Calculated properties

Crystal & Symmetry & Case & Theory & Remark & Result \\
\hline
clean TiN (100) facet & - & reaction [C4H12NSi]* + Mo(NMe2)4 → NMe2* + [C4H12NSi]Mo(NMe2)3* (Mo(NMe2)4 = tetrakis(dimethylamido)molybdenum) at a full inhibitor layer of bis(dimethylamino)dimethylsilane (bound by SiMe2(NMe2)2 → SiC4H12N* + C2H6N*; 1.1 per nm²), less one molecule per cell,, 1.78 nm² supercell & r2SCAN+rVV10 & not checked against measurements; from a constrained structure, not a true saddle & TS energy relative to separated reactants 3.00 eV; activation barrier from the adsorbed state 6.22 eV \\
B-Nb$_{2}$O$_{5}$ & C2/c, monoclinic & Cl$_{O}$ center, 8f Wyckoff site, 2 Nb neighbours, mean distance 1.94 Å & r2SCAN with HSE06 band edges & a further charge may be stable; this method missed its lab check & maximum stable charge state, q$_{max}$ 1 e; lowest stable net charge 0.00 e \\